Calculated properties

Formula  Symmetry  Theory  Density [g/cm³]  Energy above competing phases [meV/atom]  Cohesive energy [eV/atom]
CaZrNi2Sb2  P-4m2, tetragonal  PBE  6.66  4  4.56